Calculated properties

Li3TiAg4 (P4/nmm)
functional: r2SCAN
mass per unit volume: 6.28 g/cm^3
energy relative to competing phases: 63 meV per atom
crystal binding energy relative to isolated atoms: 2.69 eV per atom
DOS at the Fermi level: 0.33 per eV per atom

CaAu2Ga2 (#139)
functional: r2SCAN
mass per unit volume: 9.33 g/cm^3
crystal binding energy relative to isolated atoms: 3.50 eV per atom
DOS at the Fermi level: 0.42 per eV per atom

Ni5Si2B (#140)
functional: r2SCAN
mass per unit volume: 7.45 g/cm^3
energy relative to competing phases: 19 meV per atom
crystal binding energy relative to isolated atoms: 5.29 eV per atom
DOS at the Fermi level: 0.30 per eV per atom

Sc4Ta3N5 (P-3m1)
functional: r2SCAN
mass per unit volume: 8.84 g/cm^3
energy relative to competing phases: 24 meV per atom
crystal binding energy relative to isolated atoms: 7.01 eV per atom
DOS at the Fermi level: 0.20 per eV per atom

MnInAlTe4 (#82)
functional: r2SCAN
mass per unit volume: 4.93 g/cm^3
energy relative to competing phases: -1 meV per atom
crystal binding energy relative to isolated atoms: 3.16 eV per atom

Co3Mn4O8 (#166)
functional: r2SCAN+U
mass per unit volume: 5.42 g/cm^3
energy relative to competing phases: 37 meV per atom

TlScZrS4 (#15)
functional: r2SCAN+rVV10
mass per unit volume: 4.68 g/cm^3
crystal binding energy relative to isolated atoms: 5.21 eV per atom

Ca2VO4 (#142)
functional: r2SCAN+U
mass per unit volume: 3.90 g/cm^3

BiAsO4 (#15)
functional: r2SCAN
mass per unit volume: 8.48 g/cm^3
energy relative to competing phases: 143 meV per atom
crystal binding energy relative to isolated atoms: 4.04 eV per atom
lab value: BiAsO4 (rooseveltite, monazite type, P21/c): density 6.86 g/cm³

Mn7O12 (#12)
functional: r2SCAN+U
mass per unit volume: 4.51 g/cm^3
energy relative to competing phases: 30 meV per atom

ordered NiSn0.5Ge0.5 (#31)
functional: r2SCAN
mass per unit volume: 8.59 g/cm^3
energy relative to competing phases: 42 meV per atom
crystal binding energy relative to isolated atoms: 4.31 eV per atom
DOS at the Fermi level: 0.28 per eV per atom

CeGd2As3 (P-3m1)
functional: r2SCAN
mass per unit volume: 7.15 g/cm^3
energy relative to competing phases: 1 meV per atom
crystal binding energy relative to isolated atoms: 5.18 eV per atom
DOS at the Fermi level: 0.47 per eV per atom

K4Ca2Sb2Te (#139)
functional: r2SCAN+rVV10
mass per unit volume: 2.74 g/cm^3
energy relative to competing phases: 23 meV per atom
crystal binding energy relative to isolated atoms: 2.84 eV per atom

Nb9B2C7 (#65)
functional: r2SCAN
mass per unit volume: 7.65 g/cm^3
energy relative to competing phases: 15 meV per atom
crystal binding energy relative to isolated atoms: 7.56 eV per atom
DOS at the Fermi level: 0.27 per eV per atom

CuFeO(OH)2F (Cc)
functional: r2SCAN
mass per unit volume: 4.59 g/cm^3
energy relative to competing phases: 15 meV per atom
crystal binding energy relative to isolated atoms: 4.19 eV per atom

NaCa3TiO5 (#12)
functional: r2SCAN
mass per unit volume: 3.56 g/cm^3
crystal binding energy relative to isolated atoms: 5.59 eV per atom

Eu2RhPd (Amm2)
functional: r2SCAN
mass per unit volume: 9.02 g/cm^3
energy relative to competing phases: 62 meV per atom
crystal binding energy relative to isolated atoms: 3.99 eV per atom
DOS at the Fermi level: 1.88 per eV per atom

KZnAs (#109)
functional: r2SCAN+rVV10
mass per unit volume: 4.07 g/cm^3
crystal binding energy relative to isolated atoms: 2.33 eV per atom
DOS at the Fermi level: 0.023 per eV per atom

Zr2Co (#140)
functional: r2SCAN
mass per unit volume: 7.25 g/cm^3

TaBeB2 (Pnma)
functional: r2SCAN
mass per unit volume: 9.90 g/cm^3
crystal binding energy relative to isolated atoms: 6.56 eV per atom
DOS at the Fermi level: 0.19 per eV per atom

Na23Tb3Mn10O36 (#5)
functional: r2SCAN+U
mass per unit volume: 4.52 g/cm^3
energy relative to competing phases: 45 meV per atom

Cs2NaGaAs2 (#72)
functional: PBE
mass per unit volume: 4.27 g/cm^3
energy relative to competing phases: -37 meV per atom
crystal binding energy relative to isolated atoms: 2.35 eV per atom

Pa2Sc2ZrPt5 (#63)
functional: r2SCAN
mass per unit volume: 13.27 g/cm^3
crystal binding energy relative to isolated atoms: 6.65 eV per atom
DOS at the Fermi level: 0.937 per eV per atom

Nb3V3O13 (#8)
functional: r2SCAN
mass per unit volume: 4.37 g/cm^3
crystal binding energy relative to isolated atoms: 6.46 eV per atom